Calculated properties

We ran r²SCAN on Ni3Pd4TiGe4 in P-42m and found that its net magnetic moment is 0.05 μB per atom.

When Co5Pd3 in P3m1 is calculated with GGA-PBEsol, the net magnetic moment is 1.21 μB per atom.

When a (010)-oriented surface of Hf3Fe2Si4 in C2/m (7.8 Å thick layer) is calculated with GGA-PBEsol, the net magnetic moment is 0.24 μB per atom.

We ran HSE06 on Ag4Ti3 in I4/mmm and found that its net magnetic moment is 0.11 μB per atom.

When a film, in (001) orientation, of Au2Ni (≈13 Å thick, Au → Ag substitution at the outermost Au sites) is calculated with BEEF-vdW, the net magnetic moment is 0.08 μB per atom.

We ran r²SCAN on the (100) surface of ErIr2Si2 in I4/mmm (4.0 Å film) and found that its net magnetic moment is 0.63 μB per atom.

When a (10-10)-oriented surface of MnTi6P2 in P-62m (17.6 Å thick layer) is calculated with GGA-PBEsol, the net magnetic moment is 0.08 μB per atom.

We ran HISS on a (010)-oriented surface of Ni3PdCo in Cm (7.6 Å thick layer) and found that its net magnetic moment is 1.04 μB per atom.

We ran GGA-PBEsol on a (101)-oriented surface of AmOCl in P4/nmm (13.6 Å thick layer) and found that its net magnetic moment is 2.00 μB per atom.

We ran HSE06 on a (11-20)-oriented surface of VMnCsCl6 in P312 (6.3 Å thick layer) and found that its net magnetic moment is 0.78 μB per atom.

We ran GGA-PBEsol on a (110)-oriented surface of AlFeCrHf in F-43m (6.5 Å thick layer) and found that its net magnetic moment is 0.96 μB per atom.

When Ni3Fe2Mn in Amm2 is calculated with BEEF-vdW, the net magnetic moment is 1.60 μB per atom.

We ran rVV10 on WVNbTaTe8 in Cm and found that its net magnetic moment is 0.14 μB per atom.

We ran optB88-vdW on a (010)-oriented surface of BiIn2IrO8 in Cmmm (6.9 Å thick layer) (remark: not the ground state) and found that its net magnetic moment is 0.14 μB per atom.

We ran mBEEF on a (100) film of TaSiP (about 8 Å thick (on the ordered crystal's own axes), with V for the outermost Ta) and found that its net magnetic moment is 0.13 μB per atom.

We ran GGA-PBEsol on CuFeBa4O4F4 in Cmmm and found that its net magnetic moment is 0.21 μB per atom.